With transition-state theory on HSE06-D3(BJ)//r2SCAN+rVV10, we obtain for H2 adsorbed on AlN(0001), with NH2 on three in four of the top Al atoms and NH3 on the rest, carrying the product of Mo(C6H6)2 → Mo(C6H6)* + C6H6 (1.00 nm² cell) (remark: not checked against measurements; its electronic state is in doubt; the polar slab has an unscreened field; the precursor's own reaction is doubtful) a log10 of the first-order rate constant for molecular desorption in s⁻¹ at 150 °C of 11.5, a log10 of the first-order rate constant for molecular desorption in s⁻¹ at 250 °C of 11.5, a log10 of the first-order rate constant for molecular desorption in s⁻¹ at 350 °C of 11.4 and a log10 of the first-order rate constant for molecular desorption in s⁻¹ at 450 °C of 11.4.
Calculations on tetrakis(dimethylamido)hafnium adsorbed on a full inhibitor layer of pinacolborane (bound by HBpin → BC6H12O2* + ½ H2; 2.7 per nm²) on W(110) (clean surface) (1.48 nm² cell) with transition-state theory on rev-vdW-DF2//r2SCAN+rVV10 (remark: not checked against measurements; with estimated vibrations) yield a log10 of the first-order rate constant for molecular desorption in s⁻¹ at 150 °C of 12.5.